Simulation summary

| compound | symmetry | case | expt. | method | remark | result |
|---|---|---|---|---|---|---|
| Ca$_3$La$_2$ | No. 166 | - | - | HISS | - | density of electronic states g(E) within roughly 0.2 eV on either side of the Fermi level 0.877 states/eV per atom |
| TiPt4S4Se6 | P3m1 | neutral Ti interstitial, 45-atom cell | - | SCAN+rVV10 | - | density of electronic states g(E) within roughly 0.4 eV on either side of the Fermi level 0.317 states/eV per atom |
| Ti$_3$NiGe$_2$Si$_2$ | No. 6 | Mn$_\text{Ni}$, 1 in 4 | - | DFT (PBEsol) | - | density of electronic states g(E) within roughly 0.4 eV on either side of the Fermi level 0.607 states/eV per atom; spin polarization near the Fermi level -0.33 %; M$_{tot}$ per cell 2.161 μ_B; maximum atom-resolved spin moment 2.198 μ_B |
| Sn$_2$Pt$_2$S$_3$Se$_5$ | No. 156 | neutral Vac$_\text{Pt}$ (next to 6 Se), 48-atom cell, from the pure elements | - | PET-MAD-S 1.6 (machine-learned potential) | doubtful: it includes the strain energy of another functional's geometry | formation energy E$_f$ 3.76 eV |
| MnSb2S4 | P-1 | Se substituting for S (site 4 of 4), 1 in 16 | undoped MnSb2S4 (phase not stated): band gap 1.0 eV (600 to 750 K, thermal gap, electrical conductivity) | HSEsol | not the ground state | theoretical widest DOS gap near the Fermi level E$_F$ 1.487 eV; theoretical gap between the highest occupied and lowest unoccupied levels 1.487 eV; M$_{tot}$ per cell 20 μ_B; maximum atom-resolved spin moment 4.520 μ_B |
| PtPd$_4$Cu$_4$ | No. 139 | (110)-oriented surface, 11.4 Å film | - | hybrid DFT (HSE06) | - | density of electronic states g(E) within roughly 0.2 eV on either side of the Fermi level 0.340 states/eV per atom |
| IrSn$_2$ | - | thin film exposing the (311) face, about 8 Å thick, with Ga for the outermost Sn | - | BEEF-vdW | - | density of electronic states g(E) within roughly 0.2 eV on either side of the Fermi level 0.582 states/eV per atom |
| Hf$_2$IrNi$_3$Si$_4$ | No. 115 | Al$_\text{Ni}$ (8-fold site), 1 in 12 | - | optB88-vdW | doubtful: it includes the strain energy of another functional's geometry | substitution energy 0.66 eV |
| Au$_8$InSn$_2$ | No. 12 | - | - | DFT (LDA) | - | density of electronic states g(E) within roughly 0.4 eV on either side of the Fermi level 0.330 states/eV per atom |
| Y$_2$CdGe$_2$ | No. 127 | Hg$_\text{Cd}$, 1 in 6 | - | BEEF-vdW | doubtful: it includes the strain energy of another functional's geometry | substitution energy 0.43 eV |
| Fe$_5$Ir | No. 65 | - | - | DFT (r2SCAN) | - | mean atomic volume 12.3 Å^3/atom |
| Mg$_2$BN$_2$Br | - | thin film exposing the (010) face, about 10 Å thick, with Ga for the outermost B | - | WC | - | E$_{vac}$ − E$_{VBM}$ 4.89 eV |
| Ru$_3$GaAl$_2$ | No. 65 | (010)-oriented surface, 12.6 Å film | - | DFT (PBEsol) | - | density of electronic states g(E) within roughly 0.2 eV on either side of the Fermi level 0.995 states/eV per atom |
| RbMgSbBr$_6$ | No. 149 | (11$\bar{2}$0)-oriented surface, 3.5 Å film | - | HSEsol | doubtful: the cell's symmetry or starting geometry may have kept it from a lower structure | theoretical E$_{gap}$ 2.84 eV |
| Mn | No. 194 | - | - | DFT (r2SCAN) | - | density of electronic states g(E) within roughly 0.4 eV on either side of the Fermi level 1.252 states/eV per atom |
| Co$_5$Pd$_3$ | No. 160 | - | - | MACE-MPA-0 (machine-learned potential) | - | B$_0$ 179 GPa |